First-principles data

Task: estimate the r²SCAN result for RuMg$_{4}$Y (Cmmm).
Answer: mean atoms-in-molecules (AIM) charge on Y 1.48 e, mean atoms-in-molecules (AIM) charge on Mg 0.58 e and mean atoms-in-molecules (AIM) charge on Ru -3.79 e

Task: estimate the r²SCAN+rVV10 result for ordered MoSe$_{1.5}$S$_{0.5}$ (P-6m2).
Answer: mean atoms-in-molecules (AIM) charge on Mo 1.12 e, mean atoms-in-molecules (AIM) charge on Se -0.52 e and mean atoms-in-molecules (AIM) charge on S -0.68 e

Task: estimate the r²SCAN result for ordered Au$_{2}$In$_{0.5}$Ga$_{0.5}$Bi (P2/m).
Answer: mean atoms-in-molecules (AIM) charge on Au -0.66 e, mean atoms-in-molecules (AIM) charge on In 0.76 e, mean atoms-in-molecules (AIM) charge on Ga 0.64 e and mean atoms-in-molecules (AIM) charge on Bi 0.61 e

Q: What does r²SCAN+rVV10 give for FeBa$_{12}$Si$_{3}$S$_{20}$ (Pm)?
A: The mean atoms-in-molecules (AIM) charge on Ba is 1.50 e, the mean atoms-in-molecules (AIM) charge on Fe is 1.12 e, the mean atoms-in-molecules (AIM) charge on Si is 2.73 e and the mean atoms-in-molecules (AIM) charge on S is -1.36 e.

Task: estimate the r²SCAN result for In$_{3}$AuSr$_{3}$ (C2/m).
Answer: mean atoms-in-molecules (AIM) charge on Sr 1.33 e, mean atoms-in-molecules (AIM) charge on Au -1.39 e and mean atoms-in-molecules (AIM) charge on In -0.87 e

Task: estimate the r²SCAN result for Zn (C2/m).
Answer: mean atoms-in-molecules (AIM) charge on Zn 0.00 e

Task: estimate the r²SCAN result for CaAgO2 (Pmma).
Answer: mean atoms-in-molecules (AIM) charge on Ag 0.83 e, mean atoms-in-molecules (AIM) charge on Ca 1.57 e and mean atoms-in-molecules (AIM) charge on O -1.20 e

Q: What does r²SCAN give for Cu$_{3}$ZrSc$_{2}$ (Cmmm)?
A: The mean atoms-in-molecules (AIM) charge on Sc is 1.49 e, the mean atoms-in-molecules (AIM) charge on Zr is 1.28 e and the mean atoms-in-molecules (AIM) charge on Cu is -1.42 e.

Q: What does r²SCAN give for La5AuGa4Al15 (I4mm)?
A: The mean atoms-in-molecules (AIM) charge on La is 1.37 e, the mean atoms-in-molecules (AIM) charge on Au is -3.05 e, the mean atoms-in-molecules (AIM) charge on Ga is -1.99 e and the mean atoms-in-molecules (AIM) charge on Al is 0.28 e.

Task: estimate the r²SCAN+U result for Fe$_{3}$O$_{2}$F$_{4}$ (C2/m).
Answer: mean atoms-in-molecules (AIM) charge on Fe 1.87 e, mean atoms-in-molecules (AIM) charge on O -1.22 e and mean atoms-in-molecules (AIM) charge on F -0.79 e

Q: What does r²SCAN give for V4Rh5Pt4 (I4/m)?
A: The mean atoms-in-molecules (AIM) charge on V is 1.30 e, the mean atoms-in-molecules (AIM) charge on Rh is -0.45 e and the mean atoms-in-molecules (AIM) charge on Pt is -0.74 e.

Task: estimate the r²SCAN result for InAgZr (P-6m2).
Answer: mean atoms-in-molecules (AIM) charge on Zr 1.24 e, mean atoms-in-molecules (AIM) charge on Ag -0.81 e and mean atoms-in-molecules (AIM) charge on In -0.44 e